Simulation summary

Task: estimate the r2SCAN+rVV10 result for Rb4SrCl6 [R-3c].
Answer: magnetic moment per atom 0.00 μB per atom

Q: What does r2SCAN+rVV10 give for Ca6Pb5 [Ibam, No. 72]?
A: The magnetic moment per atom is 0.00 μB per atom.

Task: estimate the r2SCAN+rVV10 result for SmBiOS2 [P4/nmm, No. 129] (remark: 4f moments left out).
Answer: magnetic moment per atom 0.00 μB per atom

Q: What does r2SCAN+rVV10 give for ZrNb2Te6 [C2/m, No. 12]?
A: The magnetic moment per atom is 0.00 μB per atom.